Calculations on Dion–Jacobson CsNdTa2O7 (P4/mmm) with DFT-r2SCAN (remark: has imaginary modes; without LO-TO splitting) yield a highest optical phonon frequency at Γ of 925 1/cm.